DFT results

formula & system & functional & remark & result \\
\hline
organosilicate glass (SiCOH) in porous form (methyl:Si = 2:3, cell formula Si$_{27}$C$_{18}$O$_{45}$H$_{54}$) & reaction Si-O + HF → Si-F + H-O of one molecule with one Si-O bond, selected typical bond: 1.62 Å, target Si coordination: 3 O and 1 C, leaving O coordination: 2 Si, bond angle at that O: 139°, reported for the transition state & r²SCAN+rVV10 & the glass is a bond-switching model; the highest of 2 saddles & distance from the attacked Si to the leaving O 1.81 Å; distance from the attacked Si to the molecule's F 1.92 Å; distance from the molecule's F to the transferred H 1.41 Å; distance from the leaving O to the transferred H 1.04 Å \\
amorphous SiO2 with one OH group to six Si (modelled as Si36O75H6) & reaction Si-O + H2 → Si-H + H-O of one molecule with one Si-O bond, at one 1.61 Å bond picked as typical, with the attacked Si bonded to 4 O, and the leaving O to 2 Si at an angle of 157° to the bond, in the product & r²SCAN+rVV10 & the glass is a bond-switching model & distance from the attacked Si to the leaving O 3.18 Å; distance from the attacked Si to the molecule's attacking H 1.46 Å; distance from the molecule's attacking H to the transferred H 3.33 Å; distance from the leaving O to the transferred H 0.97 Å \\
phosphosilicate glass (PSG) with P:Si = 1:8 (Si$_{32}$P$_4$O$_{74}$ model) & reaction Si-O + HCl → Si-Cl + H-O of one molecule with one Si-O bond, product state for one 1.63 Å Si–O bond chosen for a low-energy transition state, attacked Si bonded to 4 O, leaving O bonded to 2 Si with a bond angle of 137° & r²SCAN+rVV10 & the glass is a bond-switching model & distance from the attacked Si to the leaving O 3.22 Å; distance from the attacked Si to the molecule's Cl 2.04 Å; distance from the molecule's Cl to the transferred H 3.02 Å; distance from the leaving O to the transferred H 0.98 Å \\
a-HfSiO$_4$ & reaction Si-O + H2O → Si-OH + H-O of one molecule with one Si-O bond, transition state for attack on a representative 1.62 Å Si–O bond, attacked Si coordinated by 4 O, leaving O by 2 Si at 140° to that bond & r²SCAN+rVV10 & a learned potential made the glass; the highest of 2 saddles & distance from the attacked Si to the leaving O 1.89 Å; distance from the attacked Si to the molecule's O 1.74 Å; distance from the molecule's O to the transferred H 1.59 Å; distance from the leaving O to the transferred H 1.00 Å \\
a-Al$_2$SiO$_5$ & reaction Si-O + NH3 → Si-NH2 + H-O of one molecule with one Si-O bond, at one 1.61 Å bond picked for a low transition state, with the attacked Si bonded to 4 O, and the leaving O to 1 Si and 1 Al at an angle of 122° to the bond, at the transition state & r²SCAN+rVV10 & a learned potential made the glass; other bonds change too; the attacked bond doesn't fully break & distance from the attacked Si to the leaving O 1.70 Å; distance from the attacked Si to the molecule's N 2.50 Å; distance from the molecule's N to the transferred H 1.85 Å; distance from the leaving O to the transferred H 0.99 Å \\
amorphous SiO$_2$ structure of typical density obtained via bond-switching moves & reaction Si-O + HF → Si-F + H-O of one molecule with one Si-O bond, in the final state of the reaction at Si in 4-fold O coordination, cleaving a typical 1.61 Å bond to O that linked 2 Si at an angle of 141° & r²SCAN+rVV10 & the glass is a bond-switching model & distance from the attacked Si to the leaving O 3.34 Å; distance from the attacked Si to the molecule's F 1.59 Å; distance from the molecule's F to the transferred H 2.11 Å; distance from the leaving O to the transferred H 0.96 Å \\
carbon-doped oxide (SiCOH) with one CH3 for every three Si (amorphous Si$_{30}$C$_{10}$O$_{55}$H$_{30}$ model) & reaction Si-O + NH3 → Si-NH2 + H-O of one molecule with one Si-O bond, in the final state of the reaction at Si in 4-fold O coordination, cleaving a typical 1.6 Å bond to O that linked 2 Si at an angle of 153° & r²SCAN+rVV10 & the glass is a bond-switching model & distance from the attacked Si to the leaving O 3.18 Å; distance from the attacked Si to the molecule's N 1.71 Å; distance from the molecule's N to the transferred H 1.60 Å; distance from the leaving O to the transferred H 1.02 Å \\
hybrid organosilica glass (SiCOH) with CH$_2$ substituted for one in four bridging oxygens (simulation cell Si$_{32}$C$_{16}$O$_{48}$H$_{32}$) & reaction Si-O + HCl → Si-Cl + H-O of one molecule with one Si-O bond, at one 1.63 Å bond picked for a low product, with the attacked Si bonded to 3 O and 1 C, and the leaving O to 2 Si at an angle of 148° to the bond, with the molecule beside it, before it reacts & r²SCAN+rVV10 & the glass is a bond-switching model & distance from the attacked Si to the leaving O 1.63 Å; distance from the attacked Si to the molecule's Cl 3.83 Å; distance from the molecule's Cl to the transferred H 1.29 Å; distance from the leaving O to the transferred H 4.33 Å \\
a-MgSiO$_3$ & reaction Si-O + NH3 → Si-NH2 + H-O of one molecule with one Si-O bond, at one 1.56 Å bond picked for a low transition state and for a low product, with the attacked Si bonded to 4 O, and the leaving O to 1 Si and 1 Mg at an angle of 135° to the bond, in the product & r²SCAN+rVV10 & a learned potential made the glass; other bonds change too; the attacked bond doesn't fully break & distance from the attacked Si to the leaving O 1.68 Å; distance from the attacked Si to the molecule's N 1.89 Å; distance from the molecule's N to the transferred H 3.41 Å; distance from the leaving O to the transferred H 0.99 Å \\
a-Si$_4$O$_5$N$_2$ & reaction Si-O + HF → Si-F + H-O of one molecule with one Si-O bond, in the final state of the reaction at Si in 4-fold O coordination, cleaving a typical 1.59 Å bond to O that linked 2 Si at an angle of 128° & r²SCAN+rVV10 & a learned potential made the glass; the attacked bond doesn't fully break & distance from the attacked Si to the leaving O 1.91 Å; distance from the attacked Si to the molecule's F 1.63 Å; distance from the molecule's F to the transferred H 3.20 Å; distance from the leaving O to the transferred H 0.98 Å \\
a-Hf$_2$Si$_2$O$_5$N$_2$ & reaction Si-O + HF → Si-F + H-O of one molecule with one Si-O bond, at one 1.64 Å bond picked for a low transition state and for a low product, with the attacked Si bonded to 3 O and 1 N, and the leaving O to 1 Si and 2 Hf at angles of 90° and 138° to the bond, at the transition state & r²SCAN+rVV10 & a learned potential made the glass; other bonds change too; the attacked bond doesn't fully break & distance from the attacked Si to the leaving O 1.67 Å; distance from the attacked Si to the molecule's F 2.75 Å; distance from the molecule's F to the transferred H 1.07 Å; distance from the leaving O to the transferred H 1.35 Å \\
amorphous CaMgSi2O6 & reaction Si-O + H2O → Si-OH + H-O of one molecule with one Si-O bond, at one 1.61 Å bond picked for a low transition state, with the attacked Si bonded to 4 O, and the leaving O to 1 Si and 3 Ca at angles of 94°, 105° and 136° to the bond, in the product & r²SCAN+rVV10 & a learned potential made the glass; other bonds change too; the attacked bond doesn't fully break & distance from the attacked Si to the leaving O 1.74 Å; distance from the attacked Si to the molecule's O 1.77 Å; distance from the molecule's O to the transferred H 2.47 Å; distance from the leaving O to the transferred H 0.99 Å \\